DFT-r2SCAN run on orthorhombic Ag2PbGeS4 (Ama2) finished: electron effective mass me* along the a direction = 0.27 m0, me* along b = 0.84 m0, me*[001] = 2.0 m0